DFT results

## SrAg2Al3 [P6/mmm], Zn substituting for Ag, 1 in 12
LDA results
remark: doubtful: it includes the strain energy of another functional's geometry
substitutional energy: 0.22 eV

## AgNi5Te8 [I-4m2]
PBEsol results
electronic DOS in a window of about ±0.4 eV centered on the Fermi energy: 0.626 states/eV per atom

## Y2InP [R-3m], neutral Y-on-In antisite, 28-atom cell
WC results
electronic DOS in a window of about ±0.4 eV centered on the Fermi energy: 0.647 states/eV per atom

## Ga4BAs5 [R3m], neutral Ga monovacancy (V_Ga) (site 3 of 4), 70-atom cell
r2SCAN results
average displacement of first-nearest-neighbor atoms away from the defect site: -0.294 Å
max. displacement of host atoms: 0.317 Å

## Ag7Zn2Ga2 [Imm2]
PBEsol results
lowest optical-branch frequency at the BZ center (negative for an imaginary mode): 20.04 cm^-1

## V4ZnC2S [P-6m2], neutral C-on-S antisite, 32-atom cell
r2SCAN results
electronic DOS in a window of about ±0.4 eV centered on the Fermi energy: 0.519 states/eV per atom

## Sc2TiZnN [P4/mmm], neutral N monovacancy (V_N), 30-atom cell, from the pure elements
r2SCAN results
defect formation enthalpy ΔHf: 5.30 eV

## BaPt2Ga2 [P4/nmm]
r2SCAN results
electronic DOS in a window of about ±0.2 eV centered on the Fermi energy: 0.518 states/eV per atom

## Mn3ZnC2 [P63/mmc], neutral Mn monovacancy (V_Mn) (3-fold site), 48-atom cell
PBEsol+DMFT results
maximum dynamically screened moment of a d shell in the paramagnetic state: 1.569 μB
largest instantaneous d-shell magnetic moment: 2.364 μB

## Ti10CuSb5 [C2], neutral Cu-on-Ti antisite defect (Cu_Ti) (6-fold site), 32-atom cell
r2SCAN results
electronic DOS in a window of about ±0.4 eV centered on the Fermi energy: 0.856 states/eV per atom

## Ca6Sn2O [Fm-3m]
r2SCAN results
remark: doubtful
directionally averaged hole effective mass (harmonic mean): 0.588 m0

## InGa5P2As4 [Pmm2], Cd incorporated on the Ga sublattice (Cd_Ga) (site 1 of 5), 1 in 10
HSE06 results
remark: doubtful: it includes the strain energy of another functional's geometry
substitutional energy: 1.63 eV

## HgZn3S3Se [R3m]
rev-vdW-DF2 results
remark: doubtful: it includes the strain energy of another functional's geometry
E_f: -0.67 eV atom⁻¹

## Nb4C2SiGe [P-6m2]
r2SCAN+D3(BJ) results
electronic DOS in a window of about ±0.2 eV centered on the Fermi energy: 0.337 states/eV per atom

## enargite-type Cu3SbS4, Al incorporated on the Cu sublattice (Al_Cu) (site 2 of 2), 1 in 12
HSE06 results
remark: doubtful: it includes the strain energy of another functional's geometry
substitutional energy: -1.07 eV

## Au8Al [I4/mmm]
PET-OMAD-S (machine-learned potential) results
E_f: -0.12 eV atom⁻¹

## (10-10) Sc3RuCo2Sn3 surface [P-62m], 12.8 Å film
BEEF-vdW results
work function φ: 4.16 eV

## Ca3Mg3In2Ga, thin (10-10)-oriented layer, about 14 Å thick (on the ordered crystal's own axes), with Li for the outermost Ca
r2SCAN results
remark: doubtful
electronic DOS in a window of about ±0.2 eV centered on the Fermi energy: 0.436 states/eV per atom

## Li3SrNb4O12 [Im-3], neutral Li monovacancy (V_Li), 40-atom cell
PBEsol results
electronic DOS in a window of about ±0.4 eV centered on the Fermi energy: 0.113 states/eV per atom

## clinoenstatite-type magnesium metagermanate, Pb incorporated on the Mg sublattice (Pb_Mg) (site 1 of 2), 12.5% Pb
HSE06 results
unit-cell edge length a: 9.799 Å
unit-cell edge length b: 9.240 Å
lattice constant c: 5.254 Å
average distance from the dopant site to its 6 nearest neighbors: 2.426 Å
relative change in volume per atom: 6.536 %

## Y8ZnAs3Te4 [R-3m], Si incorporated on the As sublattice (Si_As), 1 in 6
r2SCAN results
unit-cell edge length a: 8.429 Å
lattice constant c: 21.19 Å
average distance from the dopant site to its 6 nearest neighbors: 2.871 Å
relative change in volume per atom: 0.238 %

## Ga2AlP2As [P3m1]
DD-r2SCANH results
calculated largest gap near EF: 2.113 eV
calculated ε(lowest unoccupied) − ε(highest occupied): 2.113 eV

## (100) Cr2As surface [P4/nmm], 10.5 Å film
PBEsol results
remark: doubtful
avg. NN distance rNN: 2.379 Å
height difference between the highest and lowest nuclei in the film: 9.213 Å
shortest interatomic distance: 2.270 Å

## Ge9Si [I-4]
HISS results
remark: doubtful: the step to a band edge, which was taken from another method's bands, may not hold here
calculated largest gap near EF: 1.357 eV
calculated ε(lowest unoccupied) − ε(highest occupied): 1.357 eV